Compound  Space group  Case  Theory  Remark  Result
FeNb8  Fmmm, no. 69  -  PBEsol  -  average DOS within approximately ±0.2 eV of the Fermi level 0.982 states/eV per atom
Br3ClCsH2Rb  C2, no. 5  -  AM05  doubtful: it includes the strain energy of another functional's geometry  energy relative to the composition-weighted average of CsRbH2Cl4 and CsRbH2Br4 in their I422 forms 1.617 meV atom⁻¹
Li8NbO6  R-3, no. 148  S_O center, doped with 16.7% sulfur  PBEsol  doubtful: a missing or small moment may come from starting with too little spin, or none  average DOS within approximately ±0.4 eV of the Fermi level 0.370 states/eV per atom
NbS5SeSn2  P1, no. 1  Ga_Sn center (next to 6 S), substitution level 1/8  rVV10  -  average DOS within approximately ±0.4 eV of the Fermi level 0.236 states/eV per atom
MnO2Rb  P-1, no. 2  N_O center (site 4 of 6), substitution level 1/12  PBEsol  not the ground state  substitution energy 2.94 eV
Sc4AuGa3  P4/mmm  (110) surface, 11.8 Å film  r2SCAN  -  ⟨dNN⟩ 2.862 angstrom; slab thickness between the outermost nuclei 9.839 angstrom; minimum atomic pair distance r_min 2.753 angstrom
P2PrRu2(100) surface  I4/mmm, no. 139  8.1 Å slab  PBEsol  -  magnetic moment 0.39 μ_B/atom
Au4BiIn7  P-43m, no. 215  -  r2SCAN  -  average DOS within approximately ±0.4 eV of the Fermi level 0.328 states/eV per atom